Simulation summary

## TiPt3S3Te5 [Cm]
r2SCAN+D3(BJ) results
mean separation ⟨d⟩ between tellurium and its 3 closest neighbors: 2.720 Å